Calculated properties

At the r2SCAN level, a (111) slab of BaPd2PbAs (space group P4/nmm, tetragonal) shows a work function Φ of 3.53 eV. At the r2SCAN+rVV10 level, a (010) slab of InGa2P3 (space group Cc, monoclinic) shows an electron affinity χ from a semilocal functional of 3.61 eV and an ionization potential (semilocal DFT) of 5.40 eV. At the RPA on RPBE's orbitals, for r2SCAN's lowest face level, MoCrAl2B2 (space group Amm2, orthorhombic) shows a RPA surface energy of 1.83 J m-2. At the r2SCAN level, a (210) slab of CeIrSi (space group P213, cubic) shows a surface formation energy of 1.52 J m-2.